At the r2SCAN+rVV10 level, dicobalt hexacarbonyl tert-butylacetylene adsorbed on bare Cu2O(111) (coverage 0.81 per nm², intact) (remark: partly dissociated, with a bond stretched by over 18%; the surface is metastable, as it has a lower form; a bond of the surface opens) shows a min. d(Co–Cu), adsorbate Co to surface Cu of 2.45 Å, a min. d(C–Cu), adsorbate C to surface Cu of 1.99 Å, a min. d(O–Cu), adsorbate O to surface Cu of 1.88 Å, a min. d(C–O), adsorbate C to surface O of 1.36 Å, a maximum adsorption-induced Co–C bond length change of 0.940 Å and a largest change in Co–Co bond distance upon adsorption of 0.169 Å.